At the PBEsol level, NiPdCoFe [No. 47] shows an atomic volume of 11.8 Å³/atom.
According to PBE, Al₃Ga₄P₇ [No. 160] has an atomic volume of 20.9 Å³/atom.